First-principles data

Compound; Symmetry; Case; Functional; Remark; Result
WSi7C8; Pm, No. 6; B incorporated on the C sublattice (site 2 of 8), 1 in every 16 substituted; r²SCAN+SOC; doubtful: it includes the strain energy of another functional's geometry; substitution energy 1.29 eV
CaLaCuSe2Te; Cmcm, No. 63; Zn incorporated on the Cu sublattice, 1 in every 6 substituted; HSE06; -; "calculated width of the largest electronic gap close to EF 1.522 eV; calculated energy of the lowest unoccupied state relative to the highest occupied state 0.000 eV"
NiAs-type AlP; P63/mmc, No. 194; -; SevenNet-0 (machine-learned potential); -; volume 16.6 Å³/atom
Ni2SnSb; P-6m2, No. 187; neutral vacant Sn site, 32-atom supercell, elemental reference states; AM05; doubtful: it includes the strain energy of another functional's geometry; formation enthalpy 3.05 eV
La14InAl; P4/mmm; neutral O interstitial, 32-atom cell; SOGGA; -; N(E) within ~0.4 eV of EF 1.367 states/eV per atom
Ti3AuN2; P63/mmc, No. 194; -; r²SCAN; -; N(E) within ~0.4 eV of EF 0.543 states/eV per atom
RbCdSbBr5Cl; P1; -; r²SCAN; -; calculated band-gap energy 3.32 eV
MgInSnBi; P4mm, No. 99; (110) face, 14.6 Å thick film; HSE06; -; calculated band-gap energy 0.00 eV
Cs16SeCl11Br4; C2/m; -; HSE06; -; "lattice parameter along the a axis 17.39 Å; b-axis length 20.27 Å; unit cell dimension c 10.08 Å"
SrAs; Immm, No. 71; (100) face, 6.9 Å thick film; HSE06; -; E_vac − E_VBM 3.11 eV
Zr2MoGe2; P4/mbm, No. 127; (100) face, 13.6 Å thick film; r²SCAN+SOC; -; N(E) within ~0.2 eV of EF 0.645 states/eV per atom
InGa3Al2N6; P31m; (10-10) surface, 9.6 Å film; HSE06; -; E_vac − E_VBM 6.69 eV
MgCu8In3; P3m1, No. 156; -; r²SCAN; -; N(E) within ~0.4 eV of EF 0.244 states/eV per atom
CsRb3Cd2Sn2; Pm, No. 6; neutral vacant Sn site (8-fold site), 32-atom supercell, elemental reference states; TM; doubtful: it includes the strain energy of another functional's geometry; formation enthalpy 1.73 eV
CaCu4Si3; P4/mmm, No. 123; -; r²SCAN; -; N(E) within ~0.4 eV of EF 0.349 states/eV per atom
TaTi2O6; P42/mnm, No. 136; (001) face, 13.4 Å thick film; PBEsol; -; net spin moment 0.08 μ_B/atom
MgTi2Nb; P4/mmm, No. 123; (110) face, 7.0 Å thick film; r²SCAN+SOC; -; N(E) within ~0.2 eV of EF 1.498 states/eV per atom
CaMnFeSi2; I-4m2, No. 119; (100) face, 7.7 Å thick film; BLYP; -; net spin moment 0.80 μ_B/atom
CsPbBiCl6; P312, No. 149; (11-20) face, 7.3 Å thick film; r²SCAN; -; E_surf 0.12 J m⁻²
TaSn4S6Se4; P3m1, No. 156; N incorporated on the S sublattice (site 6 of 6), 1 in every 18 substituted; rVV10; -; substitution energy 2.73 eV
Hf2S3Se; Pm; sheet, 1 layer; HSE06+D3; -; "calculated minimum direct band gap 1.734 eV; directional harmonic mean hole mass ⟨1/mh*⟩⁻¹ 0.240 mₑ"
VW3Cr4; P4/mmm, No. 123; (110) face, 8.4 Å thick film; HSE06; -; N(E) within ~0.2 eV of EF 0.549 states/eV per atom
V12CuGe3; Pmmm, No. 47; neutral vacant vanadium site (site 3 of 5), 32-atom supercell; r²SCAN; -; largest displacement magnitude among host-lattice atoms 0.152 Å
CaCu2As2; Cmme, No. 67; Co incorporated on the Cu sublattice (5-fold site), 1 in every 12 substituted; MACE-MPA-0 (machine-learned potential); -; substitution energy -0.26 eV